{"formula": "YSc4AlN6", "sg": "C2/m", "case": "(100)-oriented surface, film 9.5 angstroms in thickness", "xc": "r²SCAN+D3(BJ)", "remark": "doubtful: the cell's symmetry or starting geometry may have kept it from a lower structure", "surface formation energy [J m-2]": 3.11}
{"formula": "La2Se3", "sg": "R-3c", "case": "(0001)-oriented surface, film 13.0 angstroms in thickness", "xc": "MS0", "VBM depth below vacuum [eV]": 6.86}
{"formula": "Au2HgSiSTe2Se", "sg": "Cm", "xc": "DFT (PBEsol)", "max. Γ phonon freq. (computed cell) [1/cm]": 485.6}
{"formula": "YFeAl4", "sg": "Pmma", "case": "(001)-oriented surface, film 20.0 angstroms in thickness", "xc": "mBEEF", "vacuum work function [eV]": 3.73}
{"formula": "VSiSb", "sg": "P4/nmm", "case": "(100)-oriented surface, film 5.3 angstroms in thickness", "xc": "DFT-LDA", "remark": "doubtful", "density of states N(E) averaged over approximately E_F ± 0.2 eV [states/eV per atom]": 0.741}
{"formula": "KVS2O8", "sg": "C2/m", "case": "neutral O vacancy defect (site 1 of 3), 36-site supercell", "xc": "HSE03", "remark": "doubtful", "calculated widest gap in the density of states around E_F [eV]": 2.503}
{"formula": "Ag5In", "sg": "R3m", "case": "Sn substituting for In, 1 in 4", "xc": "r²SCAN+rVV10", "remark": "doubtful", "density of states N(E) averaged over approximately E_F ± 0.4 eV [states/eV per atom]": 0.242}
{"formula": "ordered Ga0.8Al0.2Sb", "sg": "I-4", "xc": "DFT (PBEsol)", "min. optical phonon freq. at Γ (imag. as negative) [1/cm]": 66.02}
{"formula": "Rb2LiAs", "sg": "Cmcm", "xc": "DFT (PBEsol)", "calculated bandgap energy [eV]": 0.63}
{"formula": "Zn3S2Se", "sg": "Cmc2_1", "case": "(110)-oriented surface, film 11.3 angstroms in thickness", "xc": "r2SCAN meta-GGA", "surface formation energy [J m-2]": 0.45}
{"formula": "ScPd2Ga", "sg": "P63/mmc", "xc": "BEEF-vdW", "density of states N(E) averaged over approximately E_F ± 0.2 eV [states/eV per atom]": 0.636}
{"formula": "UPdSn", "sg": "P6_3/mmc", "case": "(10-10)-oriented surface, film 17.0 angstroms in thickness", "xc": "PET-OMat-S (machine-learned potential)", "surface formation energy [J m-2]": 1.03}
{"formula": "HgCoC4N4S4", "sg": "I-4", "case": "B substituting for C, 25% B", "xc": "PBEsol+DMFT", "max. long-lived d moment (PM state) [μ_B]": 3.560, "largest instantaneous d-electron local moment [μ_B]": 3.620}
{"formula": "Ru2Ni5Ge2Si2", "sg": "P3m1", "case": "Mn-for-Ni substitution (next to 1 Ge, 3 Ni, 6 Ru and 4 Si), 1/15 substitution", "xc": "HSE06 hybrid DFT", "density of states N(E) averaged over approximately E_F ± 0.4 eV [states/eV per atom]": 0.277, "spin polarisation near the Fermi level [%]": -11.03, "total spin magnetic moment of the cell [μ_B]": 6.206, "maximum site-projected spin moment [μ_B]": 3.845}
{"formula": "Hg2Zn2STe3", "sg": "Cm", "case": "(010) surface, 4.3 Å film", "xc": "HSE06 hybrid DFT", "mean nearest-neighbour distance [Å]": 2.486, "height difference between the highest and lowest nuclei in the film [Å]": 3.430, "smallest interatomic separation [Å]": 2.268}
{"formula": "MgPdAu6", "sg": "Fmmm", "xc": "EAM (force field)", "Voigt–Reuss–Hill shear modulus [GPa]": 26.60, "VRH-averaged elastic modulus E [GPa]": 75.32, "Voigt-Reuss-Hill Poisson ratio ν_VRH": 0.416, "v_L (polycrystal) [km/s]": 3.393, "transverse elastic wave velocity in the polycrystal [km/s]": 1.289, "Debye temperature derived from elastic moduli [K]": 169.2}
{"formula": "Sc4Ni2GaGe4", "sg": "C2/m", "case": "(110)-oriented surface, film 11.4 angstroms in thickness", "xc": "HSE06 hybrid DFT", "density of states N(E) averaged over approximately E_F ± 0.2 eV [states/eV per atom]": 0.381}
{"formula": "NaLiTe", "sg": "P4/nmm", "case": "(100) surface, 6.7 Å film", "xc": "GW (G0W0 from r²SCAN)", "calculated min. direct gap [eV]": 3.819}
{"formula": "Mg2Cd2S3Se", "sg": "P3m1", "xc": "DFT (PBEsol)", "calculated widest gap in the density of states around E_F [eV]": 1.326, "calculated energy of the lowest unoccupied state relative to the highest occupied state [eV]": 1.326}
{"formula": "Sc2BiSbTe6", "sg": "Pm", "case": "free-standing 2D crystal, number of layers: 2", "xc": "HSE06+D3", "energy of cleavage [J m-2]": 0.41}
{"formula": "MoCuAl4", "sg": "I4/mmm", "case": "neutral Cu vacancy defect, 24-atom host supercell, chemical potentials taken from the elemental phases", "xc": "SevenNet-0 (machine-learned potential)", "remark": "doubtful: it relaxed to a cell whose proportions differ from the given one's by over 8%", "E_form [eV]": 0.49}
{"formula": "Fe2Ti3O8", "sg": "C2/m", "xc": "r2SCAN meta-GGA", "average distance d_avg from Fe to the 5 nearest atoms [Å]": 2.062}
{"formula": "LaIrSiP", "sg": "P4/nmm", "case": "Cu-for-Ir substitution, 1/8 substitution", "xc": "r2SCAN meta-GGA", "lattice parameter a [Å]": 4.160, "lattice parameter c [Å]": 9.269, "doped-site bond distance d_avg, averaged over the 4 nearest neighbours [Å]": 2.368, "relative change in volume per atom [%]": 0.121}
{"formula": "MnP-type PdSi", "case": "(110)-oriented surface, film 8.7 angstroms in thickness", "xc": "HSE06 hybrid DFT", "vacuum work function [eV]": 4.61}
{"formula": "FeZn2", "sg": "I41/amd", "case": "(001) surface, 10.9 Å film", "xc": "HSEsol", "density of states N(E) averaged over approximately E_F ± 0.2 eV [states/eV per atom]": 0.260, "spin polarisation near the Fermi level [%]": 6.26, "maximum site-projected spin moment [μ_B]": 3.003}
{"formula": "MgPtO3", "sg": "R3c", "xc": "MACE-MPA-0 (machine-learned potential)", "incompressibility [GPa]": 176}
{"formula": "Sc5SnTe5", "sg": "C2/m", "xc": "WC", "density of states N(E) averaged over approximately E_F ± 0.4 eV [states/eV per atom]": 0.324}
{"formula": "Rb4IrO4", "sg": "I4/m", "xc": "MACE-MPA-0 (machine-learned potential)", "remark": "not the ground state", "Voigt–Reuss–Hill shear modulus [GPa]": 9.34, "VRH-averaged elastic modulus E [GPa]": 25.08, "elastic stiffness coefficient c11 [GPa]": 42.16, "elastic stiffness coefficient c12 [GPa]": 15.79, "elastic stiffness coefficient c13 [GPa]": 18.36, "elastic stiffness coefficient c33 [GPa]": 51.45}
{"formula": "LaAl2C2", "sg": "P-3m1", "case": "(10-11) surface, 11.0 Å film", "xc": "vdW-DF3-opt1", "calculated bandgap energy [eV]": 0.00}
{"formula": "La3Bi2Te", "sg": "P-3m1", "case": "neutral Bi antisite on the Te site, 24-site supercell", "xc": "HSE06 hybrid DFT", "density of states N(E) averaged over approximately E_F ± 0.4 eV [states/eV per atom]": 0.273}
{"formula": "TaSn2", "sg": "P6_222", "case": "(0001)-oriented surface, film 7.4 angstroms in thickness", "xc": "DFT (PBEsol)", "density of states N(E) averaged over approximately E_F ± 0.2 eV [states/eV per atom]": 1.140}
{"formula": "Bi5SbS2Te7", "sg": "Cm", "case": "free-standing 2D crystal, 1L", "xc": "HSE06+D3(BJ)", "remark": "doubtful: it includes the strain energy of another functional's geometry", "formation energy [eV/atom]": -0.13}